## Si₂N₂O in the amorphous state, reaction Si-N + NH3 → Si-NH2 + H-N of one molecule with one Si-N bond, attack at Si bearing 1 O and 3 N, one 1.69 Å bond chosen as representative, leaving N attached to 3 Si with its other bonds 90° and 156° from it
r2SCAN on r2SCAN+rVV10 geometries results
remark: the same calculation in r2SCAN+rVV10 missed its lab check on reaction energies; a learned potential made the glass; other bonds change too; the attacked bond doesn't fully break
product-state energy with the free molecule plus empty glass as the zero of energy (negative = more stable): 1.89 eV

## SiO₂/Si(110), Si dangling bond (backed by three Si, a centre of the Pb family) near the interface, 0.7 Å into the Si from interface 2, total charge 0, reaction: Si• + H2O → Si-OH + H
RPBE + transition-state theory with a kT/h prefactor results
remark: one path at one site in one model; the bonds that change differ from those named; the released atom ends up bonded, not free; the products have a lower arrangement; not checked against measurements
log10(k_rev/s⁻¹) with zero-point energy correction at 125 °C: 7.4
log10(k_rev/s⁻¹) with zero-point energy correction at 400 °C: 9.9